First-principles data

With optB88-vdW//rev-vdW-DF2, we obtain for C$_2$H$_6$(a) → C$_2$H$_5$(a) + H(a) on the Ru(10$\bar{1}$1) facet (remark: the same calculation in rev-vdW-DF2 missed its lab check) an activation barrier relative to the adsorbed reactant of 0.59 eV and an E$_{TS}$ − E(gas-phase reactant) of 0.20 eV.
With r2SCAN+rVV10//rev-vdW-DF2, we obtain for the reaction Mo(CH2CHCH)Cp(CO)2* → MoCp(CO)2* + CH2CHCH* on Mo(110) (remark: the same calculation in rev-vdW-DF2 missed its lab check) an activation barrier relative to the adsorbed reactant of 0.42 eV.
Calculations on the splitting of surface-bound SiH into hydrogen and silicon adatoms on the (111) face of rhodium already carrying 7.9 CO per square nanometer (supercell area of 1.01 nm²) with rev-vdW-DF2 (remark: this method missed its lab check on clean surfaces' barriers; the barrier may be too high, as the path starts above the reactants' lowest state) yield an activation barrier relative to the adsorbed reactant of 0.47 eV and an activation energy of the reverse reaction from the separately adsorbed products of 0.33 eV.
Calculations on the reaction CO* → C* + O* on Ir(111) with rev-vdW-DF2 (remark: this method missed its lab check) yield an activation barrier relative to the adsorbed reactant of 3.12 eV and an E$_{TS}$ − E(gas-phase reactant) of 0.94 eV.